Simulation summary

crystal & symmetry & method & remark & enthalpy of mixing ΔH$_{mix}$ from the R3m end members InGa$_{3}$BP$_{5}$ and InAl$_{3}$BP$_{5}$ [meV per atom] \\
\hline
GaAl$_{5}$In$_{2}$B$_{2}$P$_{10}$ & Cm & hybrid DFT (HSE06) & doubtful: it includes the strain energy of another functional's geometry & 0.190 \\